When Bi(Sb) (site 1 of 2) in GeSbF5 (P1) (1 of 4 replaced) is calculated with rVV10, the substitution energy is -0.49 eV.
We ran DFT (PBEsol) on Li substituting for Cu (site 1 of 2) in Cu3SbS4 (Pmn21) (1 in 12) and found that its substitution energy is -1.55 eV.
We ran PET-OMat-S (machine-learned potential) on Sc(Pt) in L10 PtCo (1 of 16 replaced) and found that its substitution energy is -1.04 eV.
We ran N12 on Ga substituting for Pd in MoSi2-type Ti2Pd (I4/mmm) (1 in 9) (remark: doubtful: it includes the strain energy of another functional's geometry) and found that its substitution energy is 0.27 eV.
We ran r2SCAN+SOC on Ag(Au) (12-fold site) in BiAu5Mg (P4/mmm) (1 of 20 replaced) (remark: doubtful: it includes the strain energy of another functional's geometry) and found that its substitution energy is 0.17 eV.
When Ge substituting for Ga in Y4Cu2ZnGa (R-3m) (1 in 4) is calculated with DFT (PBEsol), the substitution energy is -0.51 eV.
We ran hybrid DFT (HSE06) on Al(Ni) in Ni2MgP2 (I4/mmm) (1 of 10 replaced) and found that its substitution energy is 1.15 eV.
When Ni substituting for Zn in La2Rh4ZnGa3 (P-4m2) (1 in 4) is calculated with BEEF-vdW (remark: doubtful: it includes the strain energy of another functional's geometry), the substitution energy is 0.72 eV.
We ran DFT (LDA) on Ge(Al) in AlCu2Ti (Fm-3m) (1 of 8 replaced) (remark: doubtful: it includes the strain energy of another functional's geometry) and found that its substitution energy is 0.71 eV.
We ran DFT (r2SCAN) on K(Sr) in AuMg2Sr (Cmcm) (1 of 8 replaced) and found that its substitution energy is 1.15 eV.
When a Be substitutional on Ag in chalcopyrite AgInSe2 (1 in every 8 substituted) is calculated with hybrid DFT (HSE06) (remark: doubtful: it includes the strain energy of another functional's geometry), the substitution energy is 0.52 eV.
We ran DFT (r2SCAN) on La(Ca) in MnCaF6 (P312) (1 of 6 replaced) and found that its substitution energy is -1.48 eV.
When Ga(Hg) (next to 2 Se and 2 Te) in Hg3MgSe2Te2 (Pmm2) (1 of 12 replaced) is calculated with rev-vdW-DF2 (remark: doubtful: it includes the strain energy of another functional's geometry), the substitution energy is -0.36 eV.
When Ba(Sr) in AgSrSi (P6_3/mmc) (1 of 8 replaced) is calculated with PET-MAD-S 1.6 (machine-learned potential), the substitution energy is 0.13 eV.
When As substituting for Pd in PdAl (P213) (1 in 16) is calculated with SevenNet-l3i5 (machine-learned potential), the substitution energy is 2.14 eV.
We ran DFT (PBEsol) on Co substituting for Cu in La3Cu4Al4 (I-42m) (1 in 12) and found that its substitution energy is 0.27 eV.